[GGA-PBEsol] SnGeS₃ (P2₁/c, no. 14), nanosheet, 2L: VBM depth below vacuum = 5.44 eV
[HSE] ordered In₀.₅Al₀.₅N, (11-20) slab, around 8 Å in thickness, indices relative to the ordered structure's axes, outermost In exchanged for Sc: VBM depth below vacuum = 4.94 eV
[HSE06@PBE] (010) SnHfO₄ surface (P2₁/m, no. 11), 3.5 Å thick film: VBM depth below vacuum = 9.01 eV
[GGA-PBE] PtSeS, sheet: VBM depth below vacuum = 5.92 eV
[PBE0@PBE] (110) tetragonal GaAgS₂ surface, 10.0 Å thick film: VBM depth below vacuum = 7.20 eV
[PBE+D3(BJ)] tetragonal SiS2 (I-42d), (110) surface, 8.0 Å film: VBM depth below vacuum = 6.74 eV
[GGA-PBE] (11-20) PbSrF₄ surface (R-3m, no. 166), 6.3 Å thick film: VBM depth below vacuum = 5.95 eV
[HSE03] (11-20) SiC surface (P-6m2, no. 187), 10.8 Å thick film: VBM depth below vacuum = 5.38 eV; vs experiment: SiC (cubic, F-43m): ionisation energy 7 eV (photoemission threshold)
[GGA-PBE] (11-20) Al₃GaN₃P surface (P3m1, no. 156), 8.3 Å thick film: VBM depth below vacuum = 4.57 eV
[r2SCAN+D3(BJ)] (110) Na₃Cl₂Br surface (I4/mmm, no. 139), 11.4 Å thick film: VBM depth below vacuum = 6.84 eV
[GGA-PBE] Ga₂O₃, (0001) slab, with a thickness of about 9 Å: VBM depth below vacuum = 6.83 eV
[LDA] (010) ordered Ga₀.₂Al₀.₈Sb surface (Imm2, no. 44), 10.9 Å thick film: VBM depth below vacuum = 4.96 eV